monoclinic SiO₂ (C2/c, no. 15) | r2SCAN | G 68 GPa | E 175 GPa; vs measured: SiO2 (amorphous, fused quartz): shear modulus 31 GPa (293 K); SiO2 (amorphous, fused silica): Young's modulus 76 GPa (298 K)
orthorhombic InAlN₂ (Pna2₁, no. 33) | r2SCAN+rVV10 | bulk elastic modulus 177 GPa
Mg3In2Si3O12 (Pnma) | PBEsol | bulk elastic modulus 109 GPa
Ag3Zn2TaO6 (C2/m) | r2SCAN | crystal density 7.78 g/cc | energy above the lowest-energy combination of other phases 8 meV/atom | cohesion energy 4.55 eV atom⁻¹
NaMg3Ga3Te8 (P-4) | r2SCAN | E_form -0.73 eV atom⁻¹
rhombohedral HgSn₁₂Se₂₄ (R3̄, no. 148) | PBEsol | mean atomic volume 26.7 A^3/atom
monoclinic WAs₂O₇ (P2₁, no. 4) | r2SCAN+U | computed band gap 3.51 eV
orthorhombic LaCo₂Al₃(1 2 0) (Cmcm, no. 63) | r2SCAN | surface energy γ 1.64 J/m²
Cs3YIr2Te6 (C2/m) | r2SCAN | E_form -0.85 eV atom⁻¹
triclinic Ti₃B₂₀O₆N₂₀ (P1, no. 1) | r2SCAN | magnetization M 0.00 μ_B/atom
orthorhombic Zr₂MoCN (Pmma, no. 51) | r2SCAN | mean atomic volume 13.3 A^3/atom
AgInAl2As2S2 (P-4m2) | r2SCAN+rVV10 | magnetization M 0.00 μ_B/atom